Crystal, Symmetry, System, Functional, Average nearest-neighbor distance ⟨dNN⟩ [Å], Minimum first-shell distance around Fe [Å], Maximum distance from Fe to its first-shell neighbors [Å]
tetragonal FeRh3Al2 intermetallic, P4/mmm, "+3% uniaxial strain along [100], other dimensions held", r2SCAN, 2.603, 2.618, 2.618